Calculated properties

rhombohedral PtPd3Bi8(0001) slab in R-3, 3.9 Å slab | DFT-PBEsol | surface energy γ: 0.41 J m⁻²
PdAu in Pmma, (100) surface, 11.7 Å film | DFT-PBEsol | surface energy γ: 1.31 J m⁻²
tetragonal SrMg2Ir2(100) slab in I4/mmm, 10.9 Å slab | revTPSS (remark: doubtful: it includes the strain energy of another functional's geometry) | surface energy γ: 1.34 J m⁻²
monoclinic GaAl2PSb2(010) slab in Cm, 6.3 Å slab | DFT-HSE06 | surface energy γ: 0.69 J m⁻²
monoclinic Hf2CuGe(100) slab in P21/m, 9.9 Å slab | DFT-PBEsol | surface energy γ: 1.83 J m⁻²
monoclinic SrP2(001) slab in P21/c, 8.9 Å slab | sX-LDA (remark: doubtful: it includes the strain energy of another functional's geometry) | surface energy γ: 0.80 J m⁻²
monoclinic In3Ga2P4Sb(010) slab in Cm, 6.2 Å slab | MACE-MPA-0 (machine-learned potential) | surface energy γ: 0.54 J m⁻²
orthorhombic Sc6Au5Ag(010) slab in Cmmm, 14.3 Å slab | DFT-PBEsol | surface energy γ: 1.25 J m⁻²
monoclinic yttrium monocarbide(010) slab in C2/m, 3.5 Å slab | DFT-r2SCAN | surface energy γ: 1.34 J m⁻²
cubic IrRh3(111) slab in Pm-3m, 6.6 Å slab | DFT-r2SCAN | surface energy γ: 2.32 J m⁻²
tetragonal W2Mo(001) slab in I4/mmm, 9.4 Å slab | HSE03 (remark: doubtful: it includes the strain energy of another functional's geometry) | surface energy γ: 4.52 J m⁻²
NiNbO4 in C2/m, (001) surface, 12.2 Å film | MACE-MPA-0 (machine-learned potential) | surface energy γ: 0.67 J m⁻²
monoclinic Y2RhSi2(010) slab in C2/m, 8.3 Å slab | PET-MAD-S 1.6 (machine-learned potential) | surface energy γ: 1.78 J m⁻²
monoclinic Al2NP(010) slab in Cm, 3.5 Å slab | DFT-PBEsol | surface energy γ: 0.81 J m⁻²
Mn2CoZn in F-43m, (110) surface, 6.0 Å film | DFT-r2SCAN (remark: doubtful: it includes the strain energy of another functional's geometry) | surface energy γ: 2.08 J m⁻²
monoclinic Ti2Nb3N5(001) slab in C2/m, 4.8 Å slab | DFT-r2SCAN | surface energy γ: 2.12 J m⁻²
hexagonal MnSn(10-10) slab in P6/mmm, 12.3 Å slab | DFT-r2SCAN | surface energy γ: 0.90 J m⁻²
hexagonal tantalum(0001) slab in P63/mmc, 5.0 Å slab | PET-OMat-S (machine-learned potential) | surface energy γ: 3.06 J m⁻² [measured: Ta (bcc, Im-3m): mean surface energy 2.8 J/m²]
rhombohedral cadmium cyanamide(11-20) slab in R-3m, 8.8 Å slab | sX-LDA (remark: doubtful: it includes the strain energy of another functional's geometry) | surface energy γ: 0.66 J m⁻²
trigonal In3Cu2Co2Sb3(11-20) slab in P3m1, 4.1 Å slab | DFT-HSE06 (remark: doubtful: it includes the strain energy of another functional's geometry) | surface energy γ: 0.75 J m⁻²
CdHg2Zn2Te5 in I-4m2, (100) surface, 8.9 Å film | DFT (LDA) (remark: doubtful: it includes the strain energy of another functional's geometry) | surface energy γ: 0.41 J m⁻²
tetragonal SrAg2GaSi(100) slab in I4mm, 8.9 Å slab | SOGGA | surface energy γ: 1.06 J m⁻²
CuSbSe in Pnma, (010) surface, 4.1 Å film | MACE-MPA-0 (machine-learned potential) | surface energy γ: 0.28 J m⁻²
monoclinic La2C2O(010) slab in C2/c, 8.6 Å slab | DFT-HSE06 (remark: doubtful: it includes the strain energy of another functional's geometry) | surface energy γ: 0.75 J m⁻²
rhombohedral Ta4Mo3(0001) slab in R-3m, 19.6 Å slab | HSE03 (remark: doubtful: it includes the strain energy of another functional's geometry) | surface energy γ: 3.05 J m⁻²
Fe10Si in C2/m, (100) surface, 9.9 Å film | DFT-r2SCAN | surface energy γ: 2.70 J m⁻²
CaNi4Si6 in I-42m, (001) surface, 8.4 Å film | DFT-r2SCAN | surface energy γ: 1.10 J m⁻²
YRh2PdGa4 in R-3m, (11-20) surface, 6.3 Å film | DFT-HSE06 (remark: doubtful: it includes the strain energy of another functional's geometry) | surface energy γ: 1.35 J m⁻²
tetragonal Ti2WRu(110) slab in P4/mmm, 4.3 Å slab | MACE-MPA-0 (machine-learned potential) | surface energy γ: 2.30 J m⁻²
monoclinic Pb2RuBiO6(001) slab in P21/c, 8.3 Å slab | r²SCAN+rVV10 (remark: not the ground state; doubtful: it includes the strain energy of another functional's geometry) | surface energy γ: 0.63 J m⁻²
orthorhombic CsBeF3(100) slab in P212121, 9.6 Å slab | DFT-r2SCAN (remark: doubtful: it includes the strain energy of another functional's geometry) | surface energy γ: 0.29 J m⁻²
rhombohedral Pb4SnS5(11-20) slab in R-3m, 8.3 Å slab | PET-OMat-S (machine-learned potential) | surface energy γ: 0.21 J m⁻²